First-principles data

Q: What does r2SCAN give for an O atom (neighbours Ga at 1.83 Å (which has 4 O), Zn at 1.97 Å (3 O), In at 2.13 Å (5 O); 3.14 Å from the defect) at an O vacancy (charge +1; the missing O was bonded to 1 In, 1 Ga and 1 Zn; nearest metals Ga at 1.5 Å, Zn at 2.0 Å, In at 2.4 Å, Zn at 3.0 Å and In at 3.6 Å) in low-density a-InGaZnO4 (ρ = 5.24 g/cm³) (remark: not checked against measurements; a learned potential made the glass; this form is never the stable one in HSE06)?
A: The ¹⁷O Fermi contact term is -59.2 MHz, the principal ¹⁷O HFCC (smallest in magnitude) is -46.3 MHz, the ¹⁷O hyperfine principal value (intermediate in magnitude) is -46.5 MHz and the ¹⁷O hyperfine tensor eigenvalue of greatest magnitude is -84.8 MHz.